4H-SiC with aluminum doping of 10^20.7 cm⁻³ for a growth temperature of 2200 °C and an anion share of 1 by our DFT code (r2SCAN) → log₁₀ of the free-hole density n_h in cm⁻³ 20.70, dopant supersaturation 0.0489 eV
C-doped WS2 (10^17 cm⁻³) grown at 900 °C with an anion share of 1 by VASP (PBEsol with hybrid band edges) → log₁₀ of the free-hole density n_h in cm⁻³ 8.116, dopant supersaturation 1.07 eV
10^20.37 cm⁻³ Ga-doped Si after growth at 1200 °C in 10^0 bar of hydrogen followed by an anneal at 600 °C by HSE (25% exact exchange in Si, 33% in Ge) defect energies with mass action → log₁₀ of the free-hole density n_h in cm⁻³ 20.37, log10(compensating charge concentration [cm^-3]) 16.13, dopant supersaturation 0.191 eV
P-doped MoS2 (10^17 cm⁻³) grown at 700 °C with an anion share of 0 by VASP (PBEsol) → log₁₀ of the free-hole density n_h in cm⁻³ 16.86, dopant supersaturation 0.505 eV
GaP, doped with 10^17.4 cm⁻³ Mg, grown at 850 °C with anion share 0.7 by HSE (33% exact exchange) defect energies in mass action → log₁₀ of the free-hole density n_h in cm⁻³ 17.36, dopant supersaturation -0.270 eV
Cd-doped GaSe (10^17.5 cm⁻³) grown at 900 °C with an anion share of 1 by VASP (PBEsol) → log₁₀ of the free-hole density n_h in cm⁻³ 17.26, acceptor ionisation energy 0.0635 eV, dopant supersaturation -0.233 eV
Be-doped GaAs (10^18.8 cm⁻³) grown at 400 °C with an anion share of 0.6 by VASP (PBEsol with hybrid band edges) → log₁₀ of the free-hole density n_h in cm⁻³ 18.80, dopant supersaturation -0.0874 eV
Na-doped SnSe (10^19.7 cm⁻³) grown at 440 °C with an anion share of 1 by VASP (PBEsol with hybrid band edges) → log₁₀ of the free-hole density n_h in cm⁻³ 19.70, log10(compensating charge concentration [cm^-3]) 14.96, dopant supersaturation -0.0666 eV
ZnTe, doped with 10^18.5 cm⁻³ Na, grown at 700 °C with anion share 1 by VASP (PBEsol) → log₁₀ of the free-hole density n_h in cm⁻³ 18.90, acceptor ionisation energy 0.0447 eV
Nb-doped WS2 (10^20.3 cm⁻³) grown at 1100 °C with an anion share of 1 by our DFT code (r2SCAN) → log₁₀ of the free-hole density n_h in cm⁻³ 20.30, dopant supersaturation -0.270 eV
550 °C-grown GaSb + 12% AlSb alloy (anion share 0, Zn dopant at 10^19.8 atoms/cm³) by our DFT code (r2SCAN) → log₁₀ of the free-hole density n_h in cm⁻³ 19.81, acceptor ionisation energy 0.0134 eV, log10 of the solubility limit in cm⁻³ 20.22, dopant supersaturation -0.192 eV
Ge with 10% Si, doped with 10^19.25 cm⁻³ Ga, grown at 800 °C by VASP (PBEsol) → log₁₀ of the free-hole density n_h in cm⁻³ 19.29, log10 of the solubility limit in cm⁻³ 20.87, dopant supersaturation -0.817 eV
820 °C-grown WSe2 + 30% WS2 alloy (anion share 0.7, Nb dopant at 10^20.62 atoms/cm³) by HSE06 defect energies with mass action → log₁₀ of the free-hole density n_h in cm⁻³ 20.62, dopant supersaturation -0.0401 eV
GaAs, doped with 10^18.24 cm⁻³ Zn, grown at 900 °C with anion share 0.53 by our DFT code (r2SCAN) → log₁₀ of the free-hole density n_h in cm⁻³ 18.22, log10(compensating charge concentration [cm^-3]) 12.93, dopant supersaturation -1.20 eV
GaSb, doped with 10^19.95 cm⁻³ Zn, grown at 700 °C with anion share 0 by our DFT code (r2SCAN) → log₁₀ of the free-hole density n_h in cm⁻³ 20.01, acceptor ionisation energy 0.0106 eV, log10(compensating charge concentration [cm^-3]) 13.52, dopant supersaturation -0.264 eV
Ge, doped with 10^19.95 cm⁻³ Ga, grown at 600 °C by HSE (25% exact exchange in Si, 33% in Ge) defect energies with mass action → log₁₀ of the free-hole density n_h in cm⁻³ 19.95, dopant supersaturation -0.286 eV
sample of CuI with 10^19.4 Na and 10^18.4 Ag dopant atoms per cubic centimeter that was grown at 200 °C (anion share 1, hydrogen pressure 10^−3 bar) before annealing at 200 °C by VASP (PBEsol with hybrid band edges) (remark: hydrogen from H2 or its compound with the anion, whichever gives it the lower chemical potential) → log₁₀ of the free-hole density n_h in cm⁻³ 19.03, log10(compensating charge concentration [cm^-3]) 16.1, log10 of the solubility limit in cm⁻³ 15.68, dopant supersaturation 0.349 eV
SnS grown in a hydrogen ambient (10^−2.5 bar, 600 °C, anion share 1) with Li at a doping level of 10^20.2 cm⁻³ and given a post-growth anneal at 275 °C by HSE (33% exact exchange) defect energies in mass action (remark: hydrogen from H2 or its compound with the anion, whichever gives it the lower chemical potential) → log₁₀ of the free-hole density n_h in cm⁻³ 20.20, log10 of the solubility limit in cm⁻³ 20.18, dopant supersaturation 0.00677 eV
ZnTe grown in a hydrogen ambient (10^0 bar, 1000 °C, anion share 0.25) with Sb at a doping level of 10^19.43 cm⁻³ and given a post-growth anneal at 700 °C by VASP (PBEsol with hybrid band edges) → log₁₀ of the free-hole density n_h in cm⁻³ 18.58, log10(compensating charge concentration [cm^-3]) 17.94, dopant supersaturation 0.243 eV